Calculated properties

At the HSE06+D3(BJ) level, SnTiNb2S8 [C2] shows a mean atomic volume of 19.3 Å³/atom.
According to PBEsol, Pt2ZnGa2 [P-3m1] has a formation enthalpy of -0.57 eV per atom.
According to PET-OMAD-S (machine-learned potential), Si8C2Sn3Ge3 [C2] has a mean atomic volume of 19.6 Å³/atom.
According to PBEsol, a Mn dopant on a Cu site (next to 2 Al, 6 Cu, 2 Ni and 2 Pt) in Pt2Ni2Cu5Al [C2] (1 in 15) has a N(E) within ~0.4 eV of EF of 0.586 states/eV per atom, a spin polarization near EF of -6.00 %, a total magnetization of the cell of 4.071 μB and a maximum local spin moment of 3.358 μB.
According to r2SCAN, ScPt5Si [P4/mmm] has a N(E) within ~0.4 eV of EF of 0.333 states/eV per atom.
At the EAM (force field) level, a (110) slab of Ti2MoCu [Fm-3m] (8.7 Å film) shows a γ_surf of 1.59 J/m².
According to r2SCAN, a Cr dopant on an Al site in double perovskite strontium aluminum niobate (1 in 4) has a unit-cell parameter a of 7.811 Å, an average of the 6 shortest interatomic distances from the doping site of 1.950 Å and a change in cell volume per atom of 0.905 %.
At the PBEsol level, a neutral As vacancy defect (next to 2 Al and 2 Ga) in GaAl5P4As2 [Cm] (36-atom cell) (remark: doubtful) shows a total magnetization of the cell of 0.242 μB and a maximum local spin moment of 0.031 μB.
At the HSE06 level, a (100) slab of CaMg2Cu2 [I4/mmm] (4.2 Å film) (remark: doubtful) shows an E_vac − EF of 3.34 eV.
According to PBEsol, a (110) slab of Heusler MnFe2Ge (6.0 Å film) (remark: doubtful) has a net magnetization of 0.28 Bohr magnetons per atom.
At the PBEsol level, ScAuIn [P-62m] shows a formation enthalpy of -0.71 eV per atom.
At the r2SCAN level, a S dopant on a N site (3-fold site) in a sheet of ditungsten trinitride (1 in 21) shows a unit-cell parameter a of 2.901 Å, a distance between the outermost atomic planes of 5.721 Å, an average of the 3 shortest interatomic distances from the doping site of 2.414 Å and a ΔA_atom/A_atom of 0.442 %.
According to r2SCAN, a (10-10) slab of WCo [R-3m] (5.4 Å film) has a net magnetization of 0.72 Bohr magnetons per atom.
According to PET-OMat-S (machine-learned potential), MnSiGe [Fmm2] has a formation energy referenced to the I4/mmm phases of MnSi2 and MnGe2 of 49.91 meV/atom.
At the PET-OMat-S (machine-learned potential) level, SmCu2Sn2 [P4/nmm] shows a mean atomic volume of 21.0 Å³/atom.
At the PBEsol level, CsLiCuAgBr4 [C2] shows a hole effective mass (harmonic mean over directions) of 1.046 m_0, a maximum zone-centre phonon frequency ω_max of the modelled cell of 312.5 cm^-1 and a formation energy referenced to the I222 phases of CsLiCu2Br4 and CsLiAg2Br4 of 1.304 meV/atom.
At the PBEsol level, a neutral Nb vacancy defect (site 2 of 2) in ZrNb4CrC6 [P2/m] (24-atom cell, from the pure elements) (remark: not the ground state) shows a formation energy of 5.94 eV.
According to r2SCAN+rVV10, Ti4WCo3 [P4/mmm] has a formation enthalpy of -0.20 eV per atom.
According to r2SCAN, a neutral W vacancy defect in tungsten tetrachloride [C2/m] (40-atom cell) has a total magnetization of the cell of 0.000 μB and a maximum local spin moment of 0.312 μB.
At the optB88-vdW level, a neutral Ta vacancy (site 1 of 2) in HfTa2TiO8 [Cm] (36-atom cell, from the pure elements) (remark: doubtful: it includes the strain energy of another functional's geometry) shows a formation energy of 1.22 eV.
At the MS2 level, a Se dopant on an O site in Ra2LuMoO6 [I4/mmm] (1 in 18) shows a N(E) within ~0.4 eV of EF of 0.417 states/eV per atom.
At the vdW-DF-cx level, a sheet of HfTiVSe6 [Cm] (2 layers) shows an E_vac − EF of 5.63 eV.
At the PET-MAD-S 1.6 (machine-learned potential) level, the (10-10) surface of Y2Pt4InAl [P-3m1] (7.7 Å film) shows a γ_surf of 1.77 J/m².
According to SevenNet-l3i5 (machine-learned potential), the (100) surface of Ca2Ni [Cmcm] (8.3 Å film) has a γ_surf of 0.49 J/m².